DFT results

PBEsol gives Ga₂Se₂Te (I4₁md) (-3% [001] uniaxial strain) a lowest optical phonon at the zone centre (negative if imaginary) of 39.21 cm⁻¹, a mean lattice thermal conductivity at 300 K of 1.714 W/(m K), a lattice thermal conductivity across the c axis at 300 K of 1.790 W/(m K), a lattice thermal conductivity along the c axis at 300 K of 1.560 W/(m K) and a mean lattice thermal conductivity at 300 K with a single isotope of each element of 1.732 W/(m K).
PBEsol gives ZrTaGa (Imma) a lowest optical phonon at the zone centre (negative if imaginary) of 84.52 cm⁻¹, an electron-phonon coupling constant λ of 0.545 and an electrons' mean free path at 300 K of 3.111 nm.
rVV10 predicts that Zr₃SSe₅ (P3m1) (under an applied pressure of 1 GPa) has a lowest optical phonon at the zone centre (negative if imaginary) of 24.84 cm⁻¹.
EAM (force field) predicts that Co₄CuAgAl₂ (Cmmm) (+4.5% (001) biaxial strain, out-of-plane dimension fixed) has a lowest optical phonon at the zone centre (negative if imaginary) of 53.94 cm⁻¹.